| Crystal | Space group | System | Method | Remark | Result |
|---|---|---|---|---|---|
| TaNbO5 | Pm | Hf substituting for Ta, 1 in 4 | HSEsol | - | calculated maximum gap around the Fermi energy 2.862 eV; calculated energy gap between occupied and unoccupied states 0.000 eV |
| orthorhombic NiFe5 | Cmmm | (010) slab, 5.9 Å thin film | GGA-PBEsol | - | magnetic moment 2.27 μB/atom |
| rhombohedral Sn3WS8 | R-3m | neutral S self-interstitial (S_{i}), 24-atom supercell, referenced to the pure elements | PET-MAD-S 1.6 (machine-learned potential) | - | defect formation energy 1.20 eV |
| ordered GaTe0.5Se0.25S0.25 | - | 2D form | HSE06+D3(BJ) | doubtful | EA 3.70 eV |
| monoclinic Hf2CN | C2 | C-site Se (SeC) (site 3 of 3), 1/9 substitution | GGA-PBE | - | a-axis lattice constant 5.686 Å; cell parameter along the b axis 9.858 Å; lattice parameter c 5.682 Å; average nearest-neighbor distance at the 6-coordinate dopant site 2.529 Å; volumetric strain based on volume per atom 3.285 % |
| tetragonal PbSrBa2O | P4/mmm | - | r2SCAN meta-GGA | - | highest Γ-point phonon frequency of the simulation cell 211.6 cm^-1 |
| schiavinatoite (BNbO4) | - | - | optB86b-vdW | doubtful: it includes the strain energy of another functional's geometry | formation energy -2.82 eV per atom |
| rhombohedral MnCo | R-3m | (10-10) slab, 5.6 Å thin film | PET-OMat-S (machine-learned potential) | - | specific surface energy 2.66 J/m2 |
| NaSbSeTe | Pmn21 | sheet, 2 layers | PBE+D3(BJ) | - | EA 4.47 eV |
| WMo3N4 | P-6m2 | - | GGA-PBE | - | mean density of states in a window of roughly ±0.2 eV centred on E_F 0.354 states/eV per atom |
| Bi3SbSe2Te4 | Cm | sheet, 2 layers | PBE+D3(BJ) | doubtful | E_vac − E_VBM 5.52 eV |
| BiSc3S2Se2Te2 | - | 2D form | GGA-PBEsol | doubtful | EA 5.26 eV |